{"formula": "Cu2Sn3GeTe6", "sg": "C2/m", "xc": "SOGGA", "remark": "doubtful: it includes the strain energy of another functional's geometry", "formation energy [eV per atom]": -0.12}
{"formula": "Ti4C2SnPb", "sg": "P2/m", "xc": "DFT (LDA)", "formation energy [eV per atom]": -0.71}